First-principles data

## tetragonal CoSc2 (I4/mcm, #140)
r2SCAN results
bulk modulus B: 75 GPa

## tetragonal ZnCd4Te5 (I-4, #82), (210) facet
r²SCAN+rVV10 results
surface energy: 0.38 J/m2

## trigonal Nb2TiC3 (P-3m1, #164)
r2SCAN results
average volume per atom: 10.9 A^3/atom

## half-Heusler SnAuSc
r²SCAN with spin-orbit coupling results
energy separation between the valence-band maximum and the split-off band in r2SCAN: 0.614 eV
VB-edge spin splitting Δ_v from r2SCAN: 0.000 meV
r²SCAN spin-splitting energy ΔE at the CBM: 11 meV
r²SCAN linear spin-splitting constant α_CBM: 0.30 eV Å
Rashba-like share of the spin pattern at the bottom of the conduction band (r2SCAN meta-GGA): 0.00 %

## AlNb3O9 (C2/c)
r2SCAN results
remark: without LO-TO splitting
top zone-centre optical mode: 988 cm-1

## PrCrO4 (I41/amd)
the RPA on the spins' coupling (on r²SCAN+U's orbitals) results
E_AFM − E_FM (RPA): -9 meV per magnetic atom

## MnFeGa (P63/mmc)
r2SCAN results
average volume per atom: 13.3 A^3/atom

## hexagonal AlMgLiH6 (P6_3, #173)
r2SCAN results
calculated band gap: 3.73 eV

## rock-salt KBr (Fm-3m, #225)
r²SCAN+rVV10 results
mass per unit volume: 2.83 g/cm^3
E_hull (compound itself excluded from the hull): -303 meV atom⁻¹
cohesive energy: 3.18 eV/atom
measured: density = 2.756 g/cm³ (single crystal), cohesive energy = 3.081 eV per atom (rocksalt, single crystal, atomization enthalpy from heat of formation)

## orthorhombic GaSm3O6 (Cmc2_1, #36)
HSE06 results
remark: 4f levels left out
calculated smallest direct gap: 5.47 eV
calculated SOC-corrected band gap: 5.31 eV

## rhombohedral IrAc2Br (R-3m, #166)
r2SCAN results
average volume per atom: 33.6 A^3/atom

## tetragonal PbRhMn2 (I-4m2, #119), (213) facet
PBEsol results
surface energy: 1.23 J/m2